Compound & Case & Method & Remark & Result \\
\hline
clean stepped Si(001)-2×1 with rebonded SB steps & reaction H2O(g) → OH* + H* (dissociative adsorption) at two neighbouring rebonded atoms at a step's foot (bare Si and bare Si), periodic surface cell, 4.73 nm² & HSE06-D3(BJ)//r2SCAN+rVV10 & not checked against measurements; a structure isn't fully relaxed; its electronic state is in doubt; the steps were kept buckled, though a level form with spins is lower in some methods & energy change on going from the separated reactants to the product -2.73 eV \\
amorphous InGaZnO$_{4}$ with a low mass density of 5.24 g cm⁻³ & O atom (bonded to 2 In and 1 Ga; 3.62 Å from the defect) at interstitial H (charge -1; as a hydroxyl; nearest metals Ga at 2.5 Å, In at 2.6 Å, Zn at 2.8 Å, In at 3.0 Å and In at 3.1 Å) & HSE06 on r2SCAN geometries & such values missed their lab check; a learned potential made the glass; metals trap two of the electrons, and in HSE06 such forms are almost never as stable as charge +1 & ¹⁷O NMR quadrupolar coupling parameter C_Q 4.70 MHz \\
OH-terminated α-cristobalite SiO$_{2}$(101) bearing 4.9 single Si–OH groups per square nanometer & Ti atom (bonded to 4 F, and to 2 O of the surface) of intact adsorbed TiF4, adsorbed at a surface density of 0.61 × 10¹⁴ per cm² & r2SCAN on r2SCAN+rVV10 geometries & - & atoms-in-molecules (AIM) charge on Ti in the ground state 2.44 e \\
asymmetric 27.8° grain boundary (2 -8 7)/(-10 4 1) (Σ13) in L12 Al3Sc & - & r²SCAN & - & interface excess volume per area 0.38 Å; minimum Al-Al distance 2.57 Å; shortest Al–Sc interatomic distance 2.72 Å; minimum Sc-Sc distance 2.93 Å \\